First-principles data

crystal	space group	functional	result
BiSb5	Cc	r²SCAN+rVV10	average partial charge on bismuth by Bader partitioning 0.20 e; average partial charge on antimony by Bader partitioning -0.04 e
ScCoTlCl<sub>6</sub>	C2	r²SCAN+U+rVV10 shifted to the HSE06 gap	threshold energy for direct absorption of 1 per micrometer 4.02 eV; calculated absorption threshold measured from the band-gap energy 0.10 eV; threshold energy for direct absorption of 10 per micrometer 4.68 eV; coefficient of direct absorption for 589 nm light 0.00 per μm; ideal solar cell efficiency for a 0.5 μm thick absorber with direct absorption only 0.0 %